{"compound": "Ti2Ni5Ir", "space_group": "Pbam", "method": "r²SCAN", "free-carrier plasma frequency [eV]": 2.83, "root-mean-square Fermi velocity [×10⁵ m/s]": 2.66, "ρλ [×10⁻¹⁶ Ω m²]": 20.4, "lowest plasma frequency ωp [eV]": 2.54, "maximum plasma frequency [eV]": 3.10, "resistivity–mean free path product along the best axis [×10⁻¹⁶ Ω m²]": 16.8}
{"compound": "Li2NbO3 (lithium niobium oxide)", "space_group": "No. 71", "method": "r²SCAN", "ε1 at 633 nm": 0.82, "optical dielectric constant (imaginary part, 633 nm)": 0.25}
{"compound": "AsCuS2", "space_group": "No. 33", "method": "r²SCAN", "enthalpy of formation [eV/atom]": -0.17}
{"compound": "ordered Ga0.5Al0.5", "space_group": "No. 12", "method": "r²SCAN", "shear elastic modulus [GPa]": 12.3, "Young modulus [GPa]": 34.8, "Poisson ratio": 0.42, "ρ [g cm⁻³]": 4.85, "hydrostatic bulk modulus [GPa]": 73.4, "universal anisotropy index A^U": 0.79}
{"compound": "HfP2Sb2Zr3", "space_group": "No. 156", "method": "r²SCAN", "remark": "metallic, and in good metals electrons carry most of the heat", "ratio of bulk modulus to shear modulus": 1.67, "longitudinal wave speed cL [km s⁻¹]": 5.44, "transverse acoustic velocity [km s⁻¹]": 3.14, "Debye sound velocity vD [km s⁻¹]": 3.48, "T_Debye [K]": 375, "minimum lattice thermal conductivity [W/mK]": 0.85}
{"compound": "Sr2BiInSe5 (strontium bismuth indium selenide)", "space_group": "No. 36", "method": "r2SCAN+rVV10", "calculated smallest direct gap [eV]": 1.68, "calculated SOC-corrected band gap [eV]": 1.32}
{"compound": "ordered Sr0.5Ca0.5I2", "space_group": "No. 10", "method": "r2SCAN+rVV10", "CB effective mass mn* within the layers [m0]": 0.56, "n-type DOS effective mass [m0]": 0.90, "effective density of states at the conduction band edge at room temperature [per cm³]": 2.1e+19, "energy distance from the lowest conduction band to the next [eV]": 0.14, "mh [m0]": 0.91, "in-plane hole effective mass m*h,∥ [m0]": 1.9}
{"compound": "Ca3Ga3O14SbSi2", "space_group": "No. 150", "method": "r2SCAN shifted to the HSE06 gap", "lowest photon energy with direct absorption coefficient α_dir ≥ 1 μm⁻¹ [eV]": 5.81, "calculated onset–gap separation (E_onset − E_gap) [eV]": 0.30, "lowest photon energy with direct absorption coefficient α_dir ≥ 10 μm⁻¹ [eV]": 6.33, "α_direct at λ = 589 nm [per μm]": 0.00, "theoretical maximum power conversion efficiency of a 0.5 μm thick solar cell from direct absorption [%]": 0.0}
{"compound": "C14H10N6", "space_group": "No. 2", "method": "r²SCAN", "bandgap (r2SCAN, SOC not included) [eV]": 3.42}
{"compound": "Ba3Ag8Zn3", "space_group": "Immm", "method": "r²SCAN", "N_5d(EF) of Ba in states/(eV·Ba atom)": 0.68, "N_4d(EF) of Ag in states/(eV·Ag atom)": 0.031, "N_3d(EF) of Zn in states/(eV·Zn atom)": 0.004}
{"compound": "La-Rh-Pt-Au compound La4RhPtAu2", "space_group": "No. 10", "method": "r²SCAN", "L*": 82, "a*": 9, "b* value": 24, "CIELAB chroma C*": 25}
{"compound": "Ba-Cu-Al compound BaCu2Al3", "space_group": "No. 63", "method": "r²SCAN", "Cu quadrupolar coupling magnitude [MHz]": 9.36, "highest nuclear quadrupole resonance frequency of copper [MHz]": 4.79}
{"compound": "InRuO4", "space_group": "P21/c", "method": "r²SCAN", "ratio of bulk modulus to shear modulus": 2.42, "longitudinal wave speed cL [km s⁻¹]": 6.85, "transverse acoustic velocity [km s⁻¹]": 3.53, "Debye sound velocity vD [km s⁻¹]": 3.95, "T_Debye [K]": 518, "minimum lattice thermal conductivity [W/mK]": 1.5}
{"compound": "Ni-Ru-Al compound Ni4RuAl5", "space_group": "No. 123", "method": "r²SCAN", "free-carrier plasma frequency [eV]": 5.30, "root-mean-square Fermi velocity [×10⁵ m/s]": 5.47, "ρλ [×10⁻¹⁶ Ω m²]": 10.1, "lowest plasma frequency ωp [eV]": 3.99, "maximum plasma frequency [eV]": 5.85, "resistivity–mean free path product along the best axis [×10⁻¹⁶ Ω m²]": 8.60}
{"compound": "Rb2TlCrBr6 (rubidium thallium chromium bromide)", "space_group": "No. 14", "method": "r2SCAN+U+rVV10", "mean Bader basin volume V_Bader of Rb [Å^3]": 29.2, "mean Bader basin volume V_Bader of Tl [Å^3]": 30.0, "mean Bader basin volume V_Bader of Cr [Å^3]": 10.3, "mean Bader basin volume V_Bader of Br [Å^3]": 38.7}
{"compound": "K3PuZr2Te6 (potassium plutonium zirconium telluride)", "space_group": "No. 12", "method": "r2SCAN+rVV10", "K 3p PDOS per atom integrated over occupied states": 6.0, "mean energy of the filled potassium 3p states measured from the Fermi level [eV]": -15.29, "Pu 6d PDOS per atom integrated over occupied states": 2.2, "Pu 5f PDOS per atom integrated over occupied states": 5.5, "mean energy of the filled plutonium 5f states measured from the Fermi level [eV]": -0.99, "Zr 4d PDOS per atom integrated over occupied states": 2.8}